DFT results

Within RPBE ΔSCF on r2SCAN+rVV10 geometries, an O atom (bonded to C and Ti; one of 4 alike) of gaseous tetramethoxotitanium (Ti(OMe)4) (isolated molecule) is found to have an O 1s binding energy (referenced to the vacuum level, calibrated to one measured line) of 536.77 eV and an O 1s CLS relative to O coordinated to 2 H in an isolated H₂O molecule of -3.13 eV.

An O atom (in ClMoO2; bonded to Mo) of the adsorbed product of the step MoO2Cl2 → MoO2Cl* + Cl* on bare (100)-oriented silicon surface with asymmetric dimers in a primitive (2×2) pattern (coverage 0.85 per nm²) was studied in HSE06 ΔSCF on r2SCAN+rVV10 geometries (remark: its lab check passed, but had no case like this; the product may have lower forms; less sure, as electrons probably drifted into a level that the hole pulls down), where its O 1s core-level binding energy (CLBE, from the surface's pre-adsorption vacuum level, aligned to one measured peak) equals 535.78 eV.

An O atom (in OH; bonded to H, and to Al of the surface) of reacted H2O (split into OH (on Al) and H (on N)) on clean (101̄0)-oriented AlN surface (coverage 1.08 per nm²) was studied in HSE06 ΔSCF on r2SCAN+rVV10 geometries (remark: its lab check passed, but had no case like this; other products may be lower), where its O 1s core-level binding energy (CLBE, from the surface's pre-adsorption vacuum level, aligned to one measured peak) equals 535.54 eV.

Within r2SCAN ΔSCF on r2SCAN+rVV10 geometries, a surface O atom (bonded to Si; accepting an H bond from N, accepting 2 H bonds from O; 0.1 Å below the adsorbate-free surface's top heavy atom) beside reacted HNEtMe (turned into C3H10N (with H from the slab, with no bond to the surface)) on OH-terminated α-cristobalite SiO₂(101) bearing 4.9 single Si–OH groups per square nanometer (coverage 0.61 per nm²) (remark: its lab check passed, but had no case like this; other products may be lower) is found to have an O 1s core-level binding energy (CLBE, from the surface's pre-adsorption vacuum level, aligned to one measured peak) of 535.81 eV, an O 1s relative binding energy (substrate line set to zero) of -2.16 eV, a ΔBE_initial(O 1s) vs. substrate peak of -1.64 eV and a relaxation contribution to the O 1s chemical shift with respect to the substrate peak of -0.52 eV.

Within PBEsol ΔSCF on r2SCAN+rVV10 geometries, an O atom (bonded to C and Sb; one of 3 alike) of gaseous triethoxoantimony (Sb(OEt)3) (isolated molecule) (remark: its lab check passed, but lacked some of these elements) is found to have an O 1s binding energy (referenced to the vacuum level, calibrated to one measured line) of 537.10 eV and an O 1s CLS relative to O coordinated to 2 H in an isolated H₂O molecule of -2.80 eV.

Within PBEsol ΔSCF on r2SCAN+rVV10 geometries, an O atom (in C5H7CuO2; bonded to C and Cu) of the adsorbed product of the step Cu(acac)2 → Cu(acac)* + acac* on clean Ru(0001) surface (coverage 0.99 per nm²) (remark: its lab check passed, but had no case like this; the product may have lower forms) is found to have an O 1s BE (vs. E_F, one-point calibration to experiment) of 531.22 eV.

A surface O atom (bonded to 3 Hf; 1.2 Å below the surface's top heavy atom; one of 3 alike) of hydroxylated monoclinic HfO2(-111), with 2.3 terminal OH and 2.3 bridging OH per nm² was studied in r2SCAN ΔSCF on r2SCAN+rVV10 geometries (remark: its lab check passed, but had no case like this), where its O 1s binding energy (referenced to the vacuum level, calibrated to one measured line) equals 535.15 eV, its O 1s relative binding energy (substrate line set to zero) equals -0.06 eV, its ΔBE_initial(O 1s) vs. substrate peak equals -0.11 eV and its relaxation contribution to the O 1s chemical shift with respect to the substrate peak equals 0.05 eV.

Within r2SCAN ΔSCF, an O atom (bonded to 3 Hf at 2.00 to 2.12 Å; 4.4 Å into the monoclinic HfO2(010) from the electrode's outer plane) in a stack of TiN(001)/m-HfO₂(010)/TiN(001) stack with 7.5 extra O atoms per nm² (remark: atoms' shifts narrowly missed their lab check; one small model of the interface; the oxide's binding energies are probably too high) is found to have an O 1s BE (vs. E_F, calibrated to one measured line) of 530.36 eV.

A surface O atom (bonded to H, and to Si of the adsorbate; donating an H bond to O; 0.1 Å below the adsorbate-free surface's top heavy atom) beside reacted SiBr4 (split into Br3HOSi (with OH from the slab, with no bond to the surface) and Br (on Al)) on a-Al₂O₃ (7.2 OH/nm²) (coverage 0.90 per nm²) was studied in HSE06 ΔSCF on r2SCAN+rVV10 geometries (remark: its lab check passed, but had no case like this; one small patch, and a learned potential made the glass; the surface is metastable, as it has a lower form; other products may be lower), where its O 1s core-level binding energy (CLBE, from the surface's pre-adsorption vacuum level, aligned to one measured peak) equals 537.05 eV and its O 1s relative binding energy (substrate line set to zero) equals 1.06 eV.

An O atom (bonded to C and Mo) of intact adsorbed Mo(CO)6 on Ir(111), with a quarter layer of O in fcc hollows (2×2) (coverage 0.98 per nm²) was studied in RPBE ΔSCF on r2SCAN+rVV10 geometries (remark: its lab check passed, but had no case like this; partly dissociated, with a bond stretched by over 18%; at best metastable, as a reacted form is lower; a bond of the surface opens), where its O 1s BE (vs. E_F, one-point calibration to experiment) equals 532.55 eV.

Within HSE06 ΔSCF on r2SCAN+rVV10 geometries, an O atom (bonded to C; one of 2 alike) of gaseous dicarbonyl(cyclopentadienyl)(ethyl)ruthenium (RuCpEt(CO)2) (isolated molecule) (remark: its lab check passed, but lacked some of these elements) is found to have an O 1s binding energy (referenced to the vacuum level, calibrated to one measured line) of 538.85 eV and an O 1s CLS relative to O coordinated to 2 H in an isolated H₂O molecule of -1.05 eV.

Within r2SCAN ΔSCF on r2SCAN+rVV10 geometries, a surface O atom (bonded to Ti, and to Mo of the adsorbate; 0.3 Å above the adsorbate-free surface's top heavy atom) beside reacted MoF6 (split into F5Mo (on O and Ti) and F (on Ti)) on clean anatase TiO₂(101) (coverage 0.86 per nm²) (remark: its lab check passed, but had no case like this; other products may be lower; less sure, as electrons probably drifted into a level that the hole pulls down) is found to have an O 1s core-level binding energy (CLBE, from the surface's pre-adsorption vacuum level, aligned to one measured peak) of 537.39 eV, an O 1s relative binding energy (substrate line set to zero) of 1.81 eV and a relaxation contribution to the O 1s chemical shift with respect to the substrate peak of 0.43 eV.